Computed values

With DFT (r2SCAN), we obtain for Ti3Au4In (space group P4/mmm) a volume of 18 Å³ per atom.
Calculations on RbPu3F10 (space group Fm-3m) with DFT (r2SCAN) yield an energy above the convex hull of 43 meV per atom, a cohesive energy per atom of 5.35 eV per atom and a crystallographic density D$_{x}$ of 7.49 g/cm3.
Calculations on tetragonal PdFe$_{2}$Ta (space group P4/mmm) with DFT (r2SCAN) yield a wavelength at the reflectance minimum of 400 nm and a reflectance R(λ$_{dip}$) of 56 %.
With r2SCAN+rVV10 shifted to the HSE06 gap, we obtain for CH8N3O4PS (space group C2/c) a RI at 589 nm (vibration direction 33° from a) of 1.69, a n$_{b}$(589 nm) of 1.69 and a n (λ = 589 nm, E at 50° to c) of 1.73.
With r2SCAN+rVV10, we obtain for Fr2Pb2S3 (space group I213) a theoretical min. direct gap of 1.68 eV, a theoretical band gap with SOC of 0.92 eV and a theoretical direct gap E$_{g}$,dir with spin-orbit coupling included of 0.92 eV.
Calculations on hexagonal SnAuPdLa (space group P$\bar{6}$m2) with DFT (r2SCAN) yield a wavelength at the reflectance minimum of 450 nm and a reflectance R(λ$_{dip}$) of 35 %.
With DFT (r2SCAN), we obtain for trigonal Y$_{2}$La (space group P$\bar{3}$m1) a volume of 35 Å³ per atom.
Calculations on orthorhombic GaZnAg$_{2}$Sr (space group Imm2) with DFT (r2SCAN) yield a PDOS(E$_{F}$) of strontium 4d orbitals per eV per atom of Sr of 0.46, a PDOS(E$_{F}$) of silver 4d orbitals per eV per atom of Ag of 0.050, a PDOS(E$_{F}$) of zinc 3d orbitals per eV per atom of Zn of 0.010, a PDOS(E$_{F}$) of gallium 4s orbitals per eV per atom of Ga of 0.045 and a PDOS(E$_{F}$) of gallium 4p orbitals per eV per atom of Ga of 0.84.
With DFT (r2SCAN), we obtain for hexagonal GaRuNb (space group P6$_{3}$/mmc) a ΔH$_{f}$ of -0.4 eV per atom.
Calculations on Na3LiZr2Se6 (space group C2/m) with r2SCAN shifted to the HSE06 gap yield a theoretical onset energy in excess of the band gap E$_{g}$ of 0.54 eV, a direct absorption edge (α = 10 μm⁻¹) of 2.59 eV, an α at 589 nm (direct transitions only) of 0.00 per μm and a η$_{max}$ of an ideal 0.5 μm thick solar cell (direct transitions only) of 9.9 %.
Calculations on K2CuCoCl6 (space group P-1) with r2SCAN+U shifted to the HSE06 gap yield a long-wavelength limit of the optical refractive index n$_{∞}$ of 1.91, a high-frequency dielectric constant of 3.64, a refractive index at a wavelength of 589 nm of 2.07, a birefringence in the long-wavelength limit of 0.192, a Δn at 589 nm of 0.347 and a direct absorption edge (α = 1 μm⁻¹) of 2.50 eV.
Calculations on orthorhombic TiScK$_{2}$As$_{2}$O (space group Immm) with DFT (r2SCAN) yield a ΔH$_{f}$ of -1.5 eV per atom.
Calculations on trigonal IrFe$_{2}$Sr$_{3}$O$_{9}$ (space group P$\bar{3}$m1) with r2SCAN+U shifted to the HSE06 gap yield a long-wavelength limit of the optical refractive index n$_{∞}$ of 2.48, a high-frequency dielectric constant of 6.16, a refractive index at a wavelength of 589 nm of 3.06, a birefringence in the long-wavelength limit of 0.004, a Δn at 589 nm of 0.278 and a direct absorption edge (α = 1 μm⁻¹) of 2.02 eV.
Calculations on tetragonal RuNdGe (space group P4/nmm) with DFT (r2SCAN) yield a ΔH$_{f}$ of -0.7 eV per atom.
With DFT (r2SCAN), we obtain for orthorhombic MgSe$_{2}$O$_{5}$ (space group Pbcn) a shear modulus μ of 38.4 GPa, a Young's modulus E of 96.0 GPa, a Poisson's coefficient ν of 0.25, a crystallographic density D$_{x}$ of 4.06 g/cm3, a bulk modulus under hydrostatic loading of 62.9 GPa and a universal anisotropy index (5G_V/G$_{R}$ + K$_{V}$/K$_{R}$ − 6) of 0.51.
With r2SCAN+rVV10, we obtain for monoclinic AuAgTeSe$_{3}$ (space group P2$_{1}$/m) a shear modulus μ of 16.7 GPa, a Young's modulus E of 43.0 GPa, a Poisson's coefficient ν of 0.29, a crystallographic density D$_{x}$ of 7.43 g/cm3, a bulk modulus under hydrostatic loading of 30.3 GPa and a universal anisotropy index (5G_V/G$_{R}$ + K$_{V}$/K$_{R}$ − 6) of 3.1.
Calculations on CaCe2PdPt2Pb3 (space group Amm2) with hybrid DFT (HSE06) yield a theoretical band gap E$_{g}$ of 0.0 eV.
Calculations on the Sc-Au-Zn-Sn compound Sc2Au4ZnSn (space group R-3m) with DFT (r2SCAN) yield an energy width ΔE of the hyperbolic window of 0.00 eV and an average interband ε₂ between 800 and 2500 nm of 44.
With DFT (r2SCAN), we obtain for hexagonal Ga$_{3}$Ir$_{2}$RhTi$_{3}$ (space group P$\bar{6}$2m) a 4s orbital population per Ga atom (occupied states) of 1.1, a normalized first moment of the occupied Ga 4s projected density of states about E$_{F}$ of -7.30 eV, a 4p orbital population per Ga atom (occupied states) of 2.4 and a normalized first moment of the occupied Ga 4p projected density of states about E$_{F}$ of -3.46 eV.
Calculations on cubic W$_{4}$TaZr (space group F$\bar{4}$3m) with DFT (r2SCAN) yield a theoretical band gap with SOC of 0.00 eV.
With DFT (r2SCAN), we obtain for monoclinic Ni$_{3}$BAs (space group C2/m) an absorptive part of the interband relative permittivity at 3 eV of 12 and an absorptive part of the interband relative permittivity at 5 eV of 9.2.
With hybrid DFT (HSE06), we obtain for RbAgPdCl6 (space group P312) a theoretical band gap E$_{g}$ of 1.7 eV.
Calculations on TeS2 (space group C2) with r2SCAN+rVV10 yield a conduction-band effective mass of 0.88 m_e.
Calculations on monoclinic AgYCaS$_{3}$ (space group C2/m) with DFT (r2SCAN) yield a bulk modulus of 66 GPa.